Calculated properties

HISS predicts that substitutional In on the Al site near the amorphous Al<sub>2</sub>O<sub>3</sub>/bixbyite In<sub>2</sub>O<sub>3</sub>(001) interface (4-coordinated site (all O) in amorphous Al<sub>2</sub>O<sub>3</sub>, 0.9 Å away from interface 1) (remark: one site in one model; shallow levels aren't counted) has a q (stable for all E<sub>F</sub> in the bixbyite In<sub>2</sub>O<sub>3</sub> gap) of 0.00 e.